{"compound": "InGaZnO4 quenched into the amorphous state at 270 K ps⁻¹", "system": "O atom (of a hydroxyl; neighbours In at 2.18 Å (which has 5 O), In at 2.20 Å (5 O), Zn at 2.45 Å (4 O); H at 0.990 Å; 0.99 Å from the defect) at an O vacancy holding two H (charge +2; as one H on metal and a hydroxyl; the missing O was bonded to 2 In and 2 Ga; nearest metals Ga at 1.8 Å, In at 2.0 Å, Ga at 2.4 Å, In at 2.6 Å and In at 3.7 Å)", "method": "HSE06 on r2SCAN geometries", "remark": "such values missed their lab check; a learned potential made the glass", "C_Q(¹⁷O) [MHz]": -5.02, "quadrupolar asymmetry": 0.30}